DFT-r2SCAN run on MgCuAu3 (C2/c) finished: average imaginary part of the interband relative permittivity (800–2500 nm) = 30
DFT-r2SCAN run on Ba2ZrW2N6 (R-3m) finished: ΔH_f = -1.07 eV per atom
DFT-r2SCAN run on Ti3AuAl2 (P4/mmm) finished: average net Bader charge per Ti atom = 0.95 e, average net Bader charge per Au atom = -1.26 e, average net Bader charge per Al atom = -0.80 e
DFT-r2SCAN run on CaPbZn2F8 (I-4) finished: density-of-states mass of conduction electrons = 6.3 m_e, effective DOS N_c (T = 300 K) = 4e+20 cm^-3, splitting between the lowest and second-lowest conduction bands = 1.10 eV, m_h* = 4.7 m_e, hole density-of-states effective mass = 7.9 m_e, N_V (300 K) = 5.6e+20 cm^-3